{"compound": "Cu₂FeRh", "space_group": "No. 119", "system": "(100) face, 7.3 Å film", "method": "DFT-PBEsol", "net magnetic moment μ [μ_B/atom]": 0.9}
{"compound": "HfSe₆TiV", "space_group": "No. 8", "system": "2D sheet, 1 layer", "method": "DFT-r2SCAN", "density of electronic states g(E) within roughly 0.2 eV on either side of the Fermi level [states/eV per atom]": 0.333, "spin polarisation in the vicinity of the Fermi level [%]": 69.72, "maximum local spin moment [μ_B]": 1.437}